{"compound": "HfPd2In", "space_group": "Fm-3m, No. 225", "method": "DFT-PBEsol", "average DOS within approximately ±0.2 eV of the Fermi level [states/eV per atom]": 0.580, "⟨vF⟩ [10⁵ m/s]": 4.605, "GH [GPa]": 40.59, "VRH-averaged elastic modulus E [GPa]": 112.6, "second-order elastic constant C11 [GPa]": 186.1, "second-order elastic constant C12 [GPa]": 154.9}